At the r²SCAN level, RbV4O8 [I4/m] shows a net spin moment of 0.38 μB/atom.
At the r²SCAN level, U2B3C2 [Cmmm] shows a net spin moment of 0.00 μB/atom.
According to r²SCAN, Ba2MnTcO6 [P-3m1, No. 164] has a cell volume per atom of 13.3 Å3/atom.
At the r²SCAN+U level, Na3Fe5O9 [C2/c] shows a net spin moment of 0.00 μB/atom.
At the r²SCAN+rVV10 level, MnHfTe3 [R-3] shows a calculated energy gap of 0.45 eV.
According to r²SCAN+U, CrRuF7 [P-1, No. 2] (remark: the magnetic order is undecided) has a net spin moment of 0.11 μB/atom.
According to r²SCAN+rVV10, Ca3PN [Pnma] has a calculated energy gap of 1.51 eV.
According to r²SCAN, Ca2Ag2Pb [Immm] has an elastic shear modulus of 18 GPa and a Young's modulus E of 49 GPa.
According to r²SCAN, La2MgTcO6 [P2_1/c, No. 14] has a highest magnetic moment on any atom of 1.67 Bohr magnetons, a saturation magnetic polarisation Js of 0.00 T and a magnetic energy difference ΔE = E_other − EFM (lowest-energy other order) of -11 meV per magnetic atom.
At the r²SCAN+rVV10 level, Rb2KMnCl5 [P4/mmm, No. 123] shows a cell volume per atom of 29.7 Å3/atom.
According to GGA-PBE, monoclinic Fe(SO4)(OH) [C2/c] has a highest magnetic moment on any atom of 3.72 Bohr magnetons, a saturation magnetic polarisation Js of 0.00 T and a magnetic energy difference ΔE = E_other − EFM (lowest-energy other order) of -157 meV per magnetic atom. Measurements on Fe(SO4)(OH) (Pnma) find an ordered moment of 4.55 μB (for Fe, 4.2 K, neutron powder diffraction).
According to r²SCAN, ScTiCu3Al [R3m, No. 160] has a formation energy per atom of -0.27 eV/atom.
At the HSE level, tetragonal SiS2 [I-42d] shows a calculated energy gap of 4.20 eV.
According to DD-RSH-CAM with spin-orbit coupling, SrCaZn4N4 [P-3m1, No. 164] has a calculated DD-RSH-CAM direct–fundamental gap difference Eg,dir − Eg of 0.00 eV.
According to GGA-PBE, TaMnSi [P-62m] has a net spin moment of 0.10 μB/atom.
At the GGA-PBE level, Rb2FeF6 [I4/mmm] shows a net spin moment of 0.22 μB/atom.
According to r²SCAN, Cs2LiCu3F12 [R-3m] has a formation energy per atom of -2.22 eV/atom.
According to PBE+D3, P2O2F4 [P2_1, No. 4] has a formation energy per atom of -2.24 eV/atom.
According to GGA-PBE, LaB2C2 [P4/mbm, No. 127] has a mass density of 5.27 g/cc, a cohesive energy Ec of 6.93 eV/atom and a N(EF) of 0.19 per eV per atom.
According to r²SCAN, ScPdSi [Pnma, No. 62] has a formation energy per atom of -1.01 eV/atom.
At the r²SCAN level, TlAuS2 [Cmcm, No. 63] shows a cell volume per atom of 30.3 Å3/atom.
According to r²SCAN+rVV10, cesium sodium gadolinium chloride double perovskite has a mass density of 3.58 g/cc, an energy relative to competing phases of -28 meV atom⁻¹ and a cohesive energy Ec of 4.00 eV/atom. As measured, it has a density of 3.52 g/cm³.
According to GGA-PBE, ErSeI [Pmmn, No. 59] has a formation energy per atom of -1.69 eV/atom.
At the r²SCAN+rVV10 level, thallium(I) hexachloroosmate(IV) [I4/mmm, No. 139] shows a Tl-s weight at the VB edge of 3 %.